Computed values

Crystal; Case; Method; Remark; Result
α-cristobalite SiO2(101) with 4.9 single silanols per nm²; "band of the Si-O stretch of O bonded to Mg and Si (the higher in wavenumber of 2 such; one mode per cell) at the reacting site before the step Mg-O-H* + HfCl4 → Mg-O-HfCl3* + HCl (earlier: MgCp2 binds at O-H and loses Cp as CpH, then H2O replaces the grafted group's Cp with OH, releasing CpH), 1.6 nm² cell"; PBEsol; other bonds also changed, which the equation doesn't show; average length of the stretching bonds 1.582 Å
Si(111) slab with H atoms on the remaining surface sites; band of the Si-B stretch of BH3 bonded to Si (one mode per cell) at the reacting site after the step B2H6(g) → BH3* + BH3(g) (at two neighbouring top atoms (bare Si and bare Si)), supercell cross-section 1.2 nm²; r²SCAN+rVV10; the product may have lower forms; "average length of the stretching bonds 2.027 Å; Cartesian harmonic force constant k coupling the two atoms along their bond 6.5 eV/Å²"